First-principles data

formula  symmetry  functional  remark  ΔH_mix relative to Pt6ZnAl (P4/mmm) and Pd6ZnAl (P4/mmm) [meV/atom]
Al2Zn2Pt7Pd5  I-42m  PBE  doubtful: it includes the strain energy of another functional's geometry  -4.466